Simulation summary

According to DFT-PBEsol, neutral C_{i} in Ge7C [C2/m, No. 12] (calculated in a cell of 32 atoms) has a DOS within ~0.4 eV of E_F of 0.183 states/eV per atom.